{"formula": "Heusler CuAuZn2", "sg": "Fm-3m", "xc": "r²SCAN+D3(BJ)", "remark": "doubtful: it includes the strain energy of another functional's geometry", "ΔH_mix relative to CuZn (Pm-3m) and AuZn (Pm-3m) [meV per atom]": 10.26}